{"compound": "VS", "space_group": "P63/mmc", "system": "at 600 K", "method": "DFT-r2SCAN", "lattice thermal conductivity (a) [W/(m K)]": 9.6, "lattice thermal conductivity (b) [W/(m K)]": 9.6, "lattice thermal conductivity (c) [W/(m K)]": 12}